Simulation summary

With PBEsol on HSE06 geometries, we obtain for Fe on Si's site in α-quartz SiO2 [P3221] (charge -1, spin 5/2, about C2 symmetry, nucleus: O with 2 Si at 1.60 to 1.62 Å, 4.34 Å from the atom with the most spin, mean of 2 alike) an a_iso(¹⁷O) of -1.26 MHz, a ¹⁷O anisotropic HFCC A_aniso (A∥ = A_iso + 2A_aniso) of -0.22 MHz, an e²qQ/h for ¹⁷O of -4.98 MHz and an atomic spin population (Voronoi partitioning) of 0.005 electrons.